DFT results

r2SCAN on r2SCAN+rVV10 geometries run on HfO₂(001) (monoclinic, fluorinated, bridging F: 7.6 nm⁻²), C atom (bonded to 3 H and Si; one of 3 alike) of intact adsorbed SiMe3(NMe2), at a coverage of 0.95/nm² (remark: one of several forms of this termination; the surface is metastable, as it has a lower form) finished: initial-state Bader charge of C (no core hole) = -0.76 e, Bader charge on core-ionised C, counting the hole's positive charge = -1.40 e, gain in QTAIM electron population of the adsorbate due to the core hole (exaggerates the charge transfer) = 0.07, spread of the C 1s initial-state shifts across like atoms (highest minus lowest) = 0.18 eV
r2SCAN on r2SCAN+rVV10 geometries run on clean GaN(101̄0) surface, C atom (in C2H7Si; bonded to 3 H and Si; one of 2 alike) of reacted SiHMe3 (split into C2H7Si (on N) and CH3 (on Ga)), at a coverage of 1.01/nm² (remark: other products may be lower) finished: initial-state Bader charge of C (no core hole) = -0.83 e, Bader charge on core-ionised C, counting the hole's positive charge = -1.44 e, gain in QTAIM electron population of the adsorbate due to the core hole (exaggerates the charge transfer) = 0.19, spread of the C 1s initial-state shifts across like atoms (highest minus lowest) = 0.07 eV
r2SCAN on r2SCAN+rVV10 geometries run on α-cristobalite SiO₂(101) with 4.9 Q³ silanols/nm², C atom (in C9H17N2O3Zr; bonded to H, 2 C and Zr; C-C 1.38 to 1.42 Å, C-Zr 2.53 Å) of the adsorbed product of the step O-Zr(C5H5)(NMe2)2* + O3 → O-Zr(NMe2)2(C5H5O3)* (earlier: ZrCp(NMe2)3 binds at O-H and loses NMe2 as HNMe2), at a coverage of 0.61/nm² (remark: the product may have lower forms) finished: initial-state Bader charge of C (no core hole) = -0.21 e
r2SCAN on r2SCAN+rVV10 geometries run on bare Cu(100), C atom (bonded to 3 H and Si; one of 2 alike) of intact adsorbed SiMe2(NMe2)2, coverage 0.99 per nm² (remark: the hole is probably overscreened in this small cell) finished: Bader charge on core-ionised C, counting the hole's positive charge = -1.46 e, gain in QTAIM electron population of the adsorbate due to the core hole (exaggerates the charge transfer) = 0.42
r2SCAN on r2SCAN+rVV10 geometries run on pristine β-Si₃N₄(0001), C atom (bonded to 3 H and N; C-N 1.49 Å) of intact adsorbed Zr(NEtMe)4, at a coverage of 0.67/nm² (remark: the surface is metastable, as it has a lower form; partly dissociated, with a bond stretched by over 18%) finished: initial-state Bader charge of C (no core hole) = 0.23 e, Bader charge on core-ionised C, counting the hole's positive charge = -0.84 e, gain in QTAIM electron population of the adsorbate due to the core hole (exaggerates the charge transfer) = 0.16
r2SCAN on r2SCAN+rVV10 geometries run on Ge(100)-p(2×2) (clean, buckled dimers), C atom (bonded to 2 H, C and Al; one of 3 alike) of intact adsorbed AlEt3, at a coverage of 0.78/nm² (remark: at best metastable, as a reacted form is lower) finished: initial-state Bader charge of C (no core hole) = -0.55 e, Bader charge on core-ionised C, counting the hole's positive charge = -1.31 e, gain in QTAIM electron population of the adsorbate due to the core hole (exaggerates the charge transfer) = 0.19, spread of the C 1s initial-state shifts across like atoms (highest minus lowest) = 0.53 eV
r2SCAN on r2SCAN+rVV10 geometries run on adsorbate-free Pt(111), C atom (in C4H10AlO; bonded to 3 H and Al) of the adsorbed product of the step AlMe2(OiPr) → AlMe(OiPr)* + Me*, at a coverage of 0.94/nm² (remark: the program warned about the relaxation's electronic state; the product may have lower forms) finished: initial-state Bader charge of C (no core hole) = -0.71 e, Bader charge on core-ionised C, counting the hole's positive charge = -1.36 e, gain in QTAIM electron population of the adsorbate due to the core hole (exaggerates the charge transfer) = 0.46
r2SCAN on r2SCAN+rVV10 geometries run on amorphous Al₂O₃ bearing 7.2 fluorine atoms per square nanometer, C atom (bonded to 3 H and N; one of 4 alike) of intact adsorbed SiMe2(NMe2)2, at a coverage of 0.90/nm² (remark: one small patch, and a learned potential made the glass; the surface is metastable, as it has a lower form) finished: initial-state Bader charge of C (no core hole) = 0.28 e, Bader charge on core-ionised C, counting the hole's positive charge = -0.80 e, gain in QTAIM electron population of the adsorbate due to the core hole (exaggerates the charge transfer) = 0.08, spread of the C 1s initial-state shifts across like atoms (highest minus lowest) = 0.40 eV
r2SCAN on r2SCAN+rVV10 geometries run on clean AlN(101̄0) surface, C atom (in C6O5W; bonded to O and W, and to N of the surface) of reacted W(CO)6 (split into C6O5W (on Al and N) and O (on Al)), at a coverage of 1.08/nm² (remark: other products may be lower) finished: initial-state Bader charge of C (no core hole) = 0.97 e